With HSE06 ΔSCF on r2SCAN geometries, we obtain for a Mg-for-Ga substitution neighboring a Sn-for-Ga substitution in gallium nitride (charge 0, atom: Sn with 4 N at 2.01 to 2.07 Å, part of the defect) (remark: such values missed their lab check, which had only other elements) a Sn 3d binding energy minus that of tin substituting for gallium in charge state +1 of -0.48 eV.